DFT results

LAK on r2SCAN geometries gives In-site-doped InSb (F-43m) with 2.3×10²⁰ Zn atoms per cm³ (1.56% of that sublattice) (ordered doping with neutral centers, lattice parameters constrained to undoped r2SCAN+rVV10 values, excluding spin-orbit coupling) (remark: not checked against measurements) an E$_V$ − E$_F$ of 0.124 eV and an ε$_c$ − ε$_F$ of 0.467 eV.
LAK on r2SCAN geometries gives P-doped ZnTe (F-43m, 6.25% of Te sites substituted, 1.1×10²¹ cm⁻³) (ordered doping with neutral centers, lattice parameters constrained to undoped r2SCAN+rVV10 values, excluding spin-orbit coupling) (remark: not checked against measurements) a rigid-band E$_V$ − E$_F$ of the undoped host at the same hole density of 0.252 eV and a DOS at the Fermi level in the rigid-band approximation (undoped host, same hole density) of 7e+21 per eV per cm³.
TASK on r2SCAN geometries gives germanium (space group Fd-3m) substitutionally doped with vanadium to 3.4×10²⁰ atoms/cm³ (0.781 atomic percent) (periodic charge-neutral doping, pristine r2SCAN lattice constants, SOC not included, using the L-valley conduction band edge) (remark: not checked against measurements) an E$_V$ − E$_F$ of 0.194 eV and an ε$_c$ − ε$_F$ of 1.059 eV.
HSE06 on r2SCAN geometries predicts that In-site-doped InSb (F-43m) with 4.5×10²⁰ Mg atoms per cm³ (3.12% of that sublattice) (ordered doping with neutral centers, lattice parameters constrained to undoped r2SCAN+rVV10 values, excluding spin-orbit coupling) (remark: not checked against measurements) has a rigid-band E$_V$ − E$_F$ of the undoped host at the same hole density of 0.203 eV and a DOS at the Fermi level in the rigid-band approximation (undoped host, same hole density) of 3.5e+21 per eV per cm³.